Calculated properties

ordered In₀.₅Ga₂.₅N₂ (Cmc2₁)
functional: r2SCAN
density: 6.34 g/cm³
energy above competing phases: 143 meV/atom
cohesive energy: 3.95 eV/atom
states at Fermi level: 0.15 per eV per atom

YAl₃N₄ (Pmn2₁)
functional: r2SCAN
volume: 11.6 Å³/atom

K₂Cd₄MnO₄(ClO₄)(OH)₈ (P1)
functional: r2SCAN
shear modulus: 12 GPa
Young's modulus: 32 GPa

Y₄Co₁₈NiOs (Imm2)
functional: r2SCAN
magnetic moment: 1.29 μB/atom

NaCu₂O₂ (C2/m)
functional: r2SCAN+U
density: 5.15 g/cm³
energy above competing phases: 7 meV/atom

HfSbPS₆ (P6₃22)
functional: r2SCAN+rVV10
formation energy: -0.59 eV/atom

FeAlGe₂ (R3̄m)
functional: r2SCAN
density: 5.61 g/cm³
energy above competing phases: 105 meV/atom
cohesive energy: 4.02 eV/atom
states at Fermi level: 0.25 per eV per atom

SrRu2S5 (P21)
functional: r2SCAN
magnetic moment: 0.00 μB/atom